Computed values

BaPt<sub>4</sub>Zn (F-43m, no. 216) was studied in MS-PBEl, where its electronic DOS in a window of about ±0.2 eV centered on the Fermi energy equals 0.717 states/eV per atom. Within HSEsol, Ag<sub>2</sub>InSb<sub>2</sub>Sn (R3m, no. 160) is found to have a V/N of 24.8 A^3/atom. Ag<sub>2</sub>Ga<sub>2</sub>S<sub>3</sub>Te (C2, no. 5) ((010) in-plane biaxial strain of -0.75%) was studied in OFR2, where its V/N equals 22.9 A^3/atom. NbO<sub>4</sub>Sc (Cmc2<sub>1</sub>, no. 36) ((001) in-plane biaxial strain of +0.8%) was studied in r²SCAN, where its frequency of the lowest Γ-point optical mode (negative values denote imaginary frequencies) equals 39.69 cm-1. CdZnS2 (R3m) was studied in HSE, where its V/N equals 22.6 A^3/atom. LiRbTe (P-6m2, no. 187) was studied in GGA-PBEsol, where its m<sub>h</sub>* (harmonic average over directions) equals 0.784 m_0, its arithmetic mean of the Voigt and Reuss shear moduli equals 12.08 GPa, its Young's modulus (Voigt–Reuss–Hill average) equals 29.83 GPa, its C<sub>11</sub> equals 43.06 GPa and its C<sub>12</sub> equals 14.45 GPa. CdS<sub>3</sub>SeZn<sub>3</sub> (R3m, no. 160) was studied in HSE, where its CBM effective mass equals 0.18 m_0. Within rev-vdW-DF2, Se<sub>2</sub>Ta (R-3m, no. 166) (under +2.25% shear between [1-100] and [11-20]) is found to have a frequency of the lowest Γ-point optical mode (negative values denote imaginary frequencies) of 144.9 cm-1.